r2SCAN+rVV10 predicts that the band of the O-H stretch of weakly hydrogen-bonded OH bonded to Si (the higher in wavenumber of 2 such; 2 modes per cell) at the reacting site before the step Ru(chd)(CO)3 → Ru(chd)(CO)2* + CO (chd = 1,3-cyclohexadiene) on α-cristobalite SiO2(101) with 4.9 single silanols per nm² (1.6 nm² cell) (remark: such values missed their lab check in r2SCAN+rVV10; rough for a hydrogen-bonded group) has a 0→1 transition wavenumber (Morse oscillator estimate) of 3582 cm-1. r2SCAN + one-dimensional multiphonon theory with HSE06 coupling gives a carbon–nitrogen defect pair (C$_\text{Ge}$–N$_\text{Ge}$) in Ge (spin state with total moment 1 μB for defect charge 0 and 0 μB for defect charge -1) (remark: other routes probably dominate; such values missed their lab check badly, and real capture can be far faster) an electron capture cross-section σ$_{n}$ at 300 K via direct multiphonon emission, defect charge q = 0 before capture of 9.2e-16 cm². r2SCAN gives a nitrogen–nitrogen defect pair (N$_\text{O}$–N$_\text{O}$) in HfZrO$_{4}$ (space group Pc) (polar orthorhombic phase, Hf and Zr in alternate (001) planes, charge +3, at a 3-fold site of O and a 4-fold site of O, C1 symmetry, local vibrational mode: the only one, mainly a stretch of N-N) a mode kinetic energy fraction on one of the two defect N atoms of 0.52 and a fraction of the mode's kinetic energy on the other of the two defect N atoms of 0.48. r2SCAN+rVV10 gives the Wulff shape of tetragonal (P42/nmc) HfO2 (indexed on the primitive cell, bare, built from the faces (001), (100), (101), (110), (112)) (remark: not checked against measurements) an area share of the (110) faces of 8 % and an area share of the (100) faces of 9 %. r2SCAN+rVV10 predicts that the band of the Si-O stretch of O bonded to Ga and Si (one mode per cell) at the reacting site after the step O-H* + Si2Cl6 → O-Si(SiCl3)Cl2* + HCl (SiCl3 = trichlorosilyl) on OH-terminated amorphous InGaZnO$_{4}$ (6.9 OH nm⁻²) (cell covering 1.2 square nanometres) (remark: such values missed their lab check in r2SCAN+rVV10; one small patch, and a learned potential made the glass; the product may have lower forms) has an ω$_{harm}$ of 1053 cm-1 and a harmonic wavenumber after deuteration (H → D) of 1053 cm-1. r2SCAN molecular dynamics gives the recoil ejection of H from the surface of initially bare Si(100), with buckled dimers (p(2×2)), then modified (added HCl: 5.1 per nm²) (kick along the outward normal to the H atom, which has 1 H-Si bond to the surface and lies 0.81 Å below the highest atom, 1.18 nm² cell at 0 K) (remark: this method missed its lab check on differences between elements' cohesive energies; from the kinematics of one elastic head-on hit from behind, so not a sputtering threshold) a lowest helium ion kinetic energy that can impart the threshold recoil of 5.95 eV, a lowest neon ion kinetic energy that can impart the threshold recoil of 21.1 eV, a lowest argon ion kinetic energy that can impart the threshold recoil of 39.9 eV, a lowest krypton ion kinetic energy that can impart the threshold recoil of 81.5 eV, a lowest xenon ion kinetic energy that can impart the threshold recoil of 127 eV and a knock-on threshold (incident electron energy) of 1.76 keV. RPBE on r2SCAN geometries gives In on Ta's site in Ta2N (space group P-31m) (remark: not checked against measurements) a solution energy of In relative to bulk In and bulk Ta of 3.28 eV. RPBE predicts that a single Bi adatom on Mg(0001) (remark: the same calculation in r2SCAN+rVV10 missed its lab check on barriers) has a minimum activation energy for surface diffusion by hopping of 0.080 eV. r2SCAN gives a boron–yttrium defect pair (B$_\text{Al}$–Y$_\text{Al}$) in AlN (most favourable atomic arrangement for each defect charge) (remark: not checked against measurements) a (-/0) level relative to the valence band maximum of 4.84 eV, a dε(0/-1)/dP, referenced to the VBM of 18 meV/GPa and a pressure coefficient of the (0/-1) transition level relative to the conduction band, as depth below the CBM of 24 meV/GPa. r2SCAN predicts that an O atom (bonded to 1 In and 2 Ga; 1.77 Å from the defect) at interstitial H (charge +1; as a hydroxyl; nearest metals Ga at 2.3 Å, Ga at 2.5 Å, Ga at 2.6 Å, Ga at 2.7 Å and Ga at 2.9 Å) in amorphous ternary oxide containing indium and gallium in a mole ratio of 1 to 5 (remark: such values missed their lab check; a learned potential made the glass) has a nuclear quadrupole coupling constant C_Q of ¹⁷O of 4.05 MHz and a η$_{Q}$ of 0.80. HSE06 on r2SCAN geometries predicts that an O atom (neighbours Ga at 1.79 Å (which has 4 O), Zn at 1.93 Å (5 O), In at 2.02 Å (4 O); 2.49 Å from the defect) at an O vacancy with one H 2.4 Å away (charge 0; as H on metal; the missing O was bonded to 2 In, 1 Ga and 1 Zn; the metals nearest to the vacant site are In at 2.0 Å, In at 2.1 Å, Ga at 2.2 Å, Zn at 2.5 Å and Zn at 3.6 Å) in amorphous In-Ga-Zn-O (In:Ga:Zn = 1:3:2) (remark: not checked against measurements; a learned potential made the glass; this form is never the stable one in HSE06) has an isotropic ¹⁷O hyperfine constant a$_{iso}$ of -30.6 MHz, a smallest-magnitude principal value of the ¹⁷O hyperfine tensor of -20.3 MHz, a principal ¹⁷O HFCC (middle in magnitude) of -20.4 MHz and a largest-magnitude principal value of the ¹⁷O hyperfine tensor of -50.9 MHz. LDA predicts that Pca2_1 Hf$_{0.5}$Zr$_{0.5}$O$_{2}$:Ca with 3.12% Ca on the cation sublattice and 1.56% compensating plus 1.56% uncompensated V_O on the O sublattice (fully relaxed Zr$_{16}$Hf$_{15}$CaO$_{62}$ supercell, one special quasi-random structure) (remark: not checked against measurements) has a mean static relative permittivity at constant strain of 23.6, an average high-frequency dielectric constant ε$_{∞}$ of 5.49, a static dielectric constant along the long a axis at fixed strain of 20.7, an ε$_{b}$ at fixed strain (static) of 25.3 and an ε$_{33}$^S (static, polar axis c) of 24.9. r2SCAN predicts that KTaO3 (space group Pm-3m) (cubic perovskite structure, in tension along [111], other stresses relaxed) (remark: not checked against measurements; run without spin, though a magnetic state lies lower at the highest stress; approximate; only a few wavevectors were tested) has a true stress at the onset of the first instability (soft phonon mode) of 2.19 GPa and a tensile ε$_{eng}$ at instability onset of 0.8 %. binary-encounter-Bethe (BEB) theory on G0W0 levels//ωB97X-D3(BJ) predicts that gaseous TiF4(CO) (name: carbonyltetrafluorotitanium) (remark: not checked against measurements) has a σ$_{ion}$ (total, electron impact, 15 eV) of 0.0158 Å², a σ$_{ion}$ (total, electron impact, 20 eV) of 1.43 Å², a σ$_{ion}$ (total, electron impact, 30 eV) of 4.65 Å², a σ$_{ion}$ (total, electron impact, 50 eV) of 8.11 Å², a σ$_{ion}$ (total, electron impact, 70 eV) of 9.66 Å² and a σ$_{ion}$ (total, electron impact, 100 eV) of 10.4 Å². RPBE on r2SCAN geometries predicts that bismuth impurity atoms dissolved in HfN (space group Fm$\bar{3}$m) (element-rich limits at μ$_{i}$ = μ$_{i}$(pure element) or where a vacancy formation energy reaches zero, other compounds neglected) (remark: the same calculation in r2SCAN missed its lab check) has an activation energy for Hf-vacancy-mediated diffusion at equilibrium under Hf-rich conditions, referenced to the most stable site of 4.62 eV, a Hf-rich equilibrium activation enthalpy of diffusion via V_N, with its most stable site as the zero of energy of 4.27 eV, a N-rich equilibrium activation enthalpy of diffusion via V_Hf, with its most stable site as the zero of energy of 3.86 eV and an activation energy for N-vacancy-mediated diffusion at equilibrium under N-rich conditions, referenced to the most stable site of 6.57 eV. B3LYP-D4/C-PCM predicts that the fourth intermediate in the aqueous cleavage of the Si-N bond of Si(NH2)(OH)2-NHSiH3 (a cluster model of silicon nitride) by water (helped by NH3) (3 further explicit waters, etchant at 1 mol/L, associative path; at this point: adduct) has a distance between the central Si and the leaving N of 2.124 angstrom. r2SCAN gives an O atom (neighbours Ga at 1.85 Å (which has 4 O), Zn at 1.92 Å (3 O), In at 2.05 Å (5 O), Zn at 2.49 Å (6 O); 2.87 Å from the defect) at an O vacancy holding one H (charge +1; as H on metal; the missing O was bonded to 1 In and 2 Zn; nearest metals Zn at 1.9 Å, Zn at 2.0 Å, In at 2.1 Å, In at 3.3 Å and Ga at 3.4 Å) in amorphous In-Ga-Zn oxide (In:Ga:Zn = 3:1:2) (remark: not checked against measurements; a learned potential made the glass; without the cell's charged background, about 0.2 eV higher per unit of positive charge; with the core hole its sign may differ) an O 1s binding energy shift in the initial-state approximation, relative to the O mean in the pristine film of 0.44 eV and an O 1s binding energy shift in the initial-state approximation, relative to the same atom without the defect of 0.30 eV. r2SCAN+rVV10 gives a free-standing (210) film of 4 cation layers cut from brookite (Pbca) TiO2 (indexed on a 9.2 × 5.4 × 5.1 Å cell, with 4 H2O taken up on each face per 73 Å² cell) (remark: not checked against measurements; these methods wrongly put other TiO2 phases below rutile) a 0 K formation energy E$_{f}$ relative to bulk rutile (P42/mnm) and H$_{2}$O(g) of -26.1 meV per cation and an E$_{bulk}$(parent crystal) − E$_{bulk}$(rutile, P42/mnm) of -15.8 meV per cation. HSE06 on r2SCAN geometries gives an In atom (bonded to 5 O; 3.56 Å from the defect) at interstitial H (charge -1; as H on metal; nearest metals In at 1.8 Å, In at 1.9 Å, Zn at 2.2 Å, Zn at 3.5 Å and In at 3.5 Å) in amorphous ternary oxide containing indium and zinc in a mole ratio of 5 to 1 (remark: such values missed their lab check, which had only other elements; a learned potential made the glass; usually not the lowest form at this charge) a ¹¹⁵In quadrupolar coupling constant C_Q of -257 MHz. RPBE predicts that an isolated Hf adatom at the B-type step (triangular microfacet) on Pt(111) (remark: the same calculation in r2SCAN+rVV10 missed its lab check on metal adatoms; the adatom is metastable, as it's lower once it enters or rearranges the surface; the program warned about an electronic state) has an adsorption energy of the adatom attached to the step from the lower terrace, free-atom reference (negative = bound) of -8.386 eV. r2SCAN predicts that an O atom (neighbours Ga at 1.90 Å (which has 4 O), Zn at 2.03 Å (5 O), In at 2.20 Å (3 O), In at 2.29 Å (5 O); 4.51 Å from the defect) at an O vacancy holding one H (charge 0; as H on metal; the missing O was bonded to 3 In and 1 Ga; nearest metals Ga at 1.8 Å, In at 2.3 Å, In at 2.5 Å, In at 2.8 Å and In at 3.5 Å) in amorphous In-Ga-Zn-O (In:Ga:Zn = 10:1:1) (remark: not checked against measurements; a learned potential made the glass; it may ionize in a larger cell; this form is never the stable one in HSE06) has an isotropic ¹⁷O hyperfine constant a$_{iso}$ of -47.3 MHz, a smallest-magnitude principal value of the ¹⁷O hyperfine tensor of -36.8 MHz, a principal ¹⁷O HFCC (middle in magnitude) of -36.9 MHz and a largest-magnitude principal value of the ¹⁷O hyperfine tensor of -68.1 MHz. one-shot HSE06 on r2SCAN+rVV10 orbitals and geometries gives a free-standing (101) film of 6 cation layers cut from anatase (I41/amd) TiO2 (2×1 cell, bare, doped with 1 La for Ti and 1 F for O per 39 Å² cell, dopants in the outermost cation layer) (remark: not checked against measurements) a solution energy (taking up hexagonal La2O3 and HF and giving off rutile TiO2 and H2O) of -0.758 eV per La. r2SCAN gives chromium at the coincidence-lattice interface of ruthenium (0001) with the nitrogen-terminated (111) face of TiN (1.01 nm² of interface per solute atom, surface cell ratio 16:13, relative rotation 13.9°, residual TiN strain 0.3% / 0.3%) (remark: not checked against measurements; an idealized interface, with no sites tried inside the TiN) a lowest segregation energy, referenced to a substitutional site in bulk Ru (negative values favour segregation) of -1.03 eV. PBEsol ΔSCF on r2SCAN geometries gives a calcium–chlorine defect pair (Ca$_\text{Al}$–Cl$_\text{O}$) in alpha-Al$_{2}$O$_{3}$ (charge 0, atom: Al with 5 O at 1.78 to 2.01 Å and 1 Cl at 2.13 Å, 2.1 Å from the defect) (remark: such values missed their lab check, which had only other elements) a ΔE$_{B}$(Al 2p) relative to the perfect crystal of 0.04 eV.